{"compound": "Cs3NbSe4", "space_group": "Pnma", "method": "r2SCAN+rVV10", "formation energy [eV per atom]": -1.40}
{"compound": "Tl3UCl7", "space_group": "P1, triclinic", "method": "r2SCAN+U", "formation energy [eV per atom]": -1.61}
{"compound": "ScRhPtIn", "space_group": "I-4m2, tetragonal", "method": "r2SCAN meta-GGA", "formation energy [eV per atom]": -0.97}
{"compound": "PdNb2O6", "space_group": "C2/c, monoclinic", "method": "r2SCAN meta-GGA", "formation energy [eV per atom]": -2.31}
{"compound": "Tl3Mn2Cl7", "space_group": "I4/mmm, tetragonal", "method": "r2SCAN+U+rVV10", "formation energy [eV per atom]": -1.41}
{"compound": "Pd2Cu3Zn", "space_group": "C2/m, monoclinic", "method": "r2SCAN meta-GGA", "formation energy [eV per atom]": -0.21}
{"compound": "Cs2SrUSe4", "space_group": "P2/m, monoclinic", "method": "r2SCAN+rVV10", "formation energy [eV per atom]": -1.79}
{"compound": "NiRh14Al", "space_group": "P4/mmm, tetragonal", "method": "r2SCAN meta-GGA", "formation energy [eV per atom]": -0.11}
{"compound": "Ba3CrN3", "space_group": "Cmcm", "method": "r2SCAN meta-GGA", "formation energy [eV per atom]": -0.82}
{"compound": "Rb2MgCdF6", "space_group": "Fm-3m, cubic", "method": "r2SCAN meta-GGA", "formation energy [eV per atom]": -3.14}
{"compound": "CaMg6VO8", "space_group": "P4/mmm, tetragonal", "method": "r2SCAN+U", "formation energy [eV per atom]": -2.89}
{"compound": "CaInP", "space_group": "Pnma, orthorhombic", "method": "r2SCAN+rVV10", "formation energy [eV per atom]": -0.83}
{"compound": "C13H9IN2O2", "space_group": "P-1, triclinic", "method": "r2SCAN+rVV10", "formation energy [eV per atom]": 0.03}
{"compound": "K2MnCl4", "space_group": "P21/c, monoclinic", "method": "r2SCAN+U+rVV10", "formation energy [eV per atom]": -1.98}
{"compound": "TlBa2PrCu2O7", "space_group": "P4/mmm, tetragonal", "method": "r2SCAN+U", "formation energy [eV per atom]": -2.08}
{"compound": "SrLaAgSi3", "space_group": "Fmmm, orthorhombic", "method": "r2SCAN meta-GGA", "formation energy [eV per atom]": -0.64}
{"compound": "Rb4Ce3InS8", "space_group": "R-3m, rhombohedral", "method": "r2SCAN+rVV10", "formation energy [eV per atom]": -1.84}
{"compound": "SnSbP", "space_group": "C2/m, monoclinic", "method": "r2SCAN+rVV10", "formation energy [eV per atom]": 0.05}
{"compound": "LaCrB4", "space_group": "Pbam, orthorhombic", "method": "r2SCAN meta-GGA", "formation energy [eV per atom]": -0.49}
{"compound": "BaSrMgS3", "space_group": "Pnma, orthorhombic", "method": "r2SCAN+rVV10", "formation energy [eV per atom]": -2.17}
{"compound": "AuMo6Te6", "space_group": "C2/m", "method": "r2SCAN+rVV10", "formation energy [eV per atom]": -0.21}
{"compound": "Ag5AuTe6", "space_group": "C2/m, monoclinic", "method": "r2SCAN+rVV10", "formation energy [eV per atom]": -0.03}
{"compound": "C4H8Br2CuN2O4", "space_group": "C2/c, monoclinic", "method": "r2SCAN+rVV10", "formation energy [eV per atom]": -0.40}
{"compound": "Cs2C2O4", "space_group": "P21/c, monoclinic", "method": "r2SCAN meta-GGA", "formation energy [eV per atom]": -1.67}
{"compound": "monoclinic brownmillerite Ca2Co2O5", "space_group": "P2/c, monoclinic", "method": "r2SCAN+U", "formation energy [eV per atom]": -2.13}
{"compound": "V3FeIr6", "space_group": "P21/m", "method": "r2SCAN meta-GGA", "formation energy [eV per atom]": -0.47}
{"compound": "Cr3AlC", "space_group": "Pm-3m, cubic", "method": "r2SCAN meta-GGA", "formation energy [eV per atom]": -0.02}
{"compound": "CuZrI6", "space_group": "C2, monoclinic", "method": "r2SCAN+U+rVV10", "formation energy [eV per atom]": -0.71}
{"compound": "Ba8RhAg2", "space_group": "C2/m, monoclinic", "method": "r2SCAN+rVV10", "formation energy [eV per atom]": -0.14}
{"compound": "Cs2LiCdBr5", "space_group": "Cmc21", "method": "r2SCAN+rVV10", "formation energy [eV per atom]": -1.64}
{"compound": "LaNiAsO", "space_group": "P4/nmm, tetragonal", "method": "r2SCAN meta-GGA", "formation energy [eV per atom]": -2.05}
{"compound": "K2NbBr6", "space_group": "I4/mmm, tetragonal", "method": "r2SCAN+rVV10", "formation energy [eV per atom]": -1.48}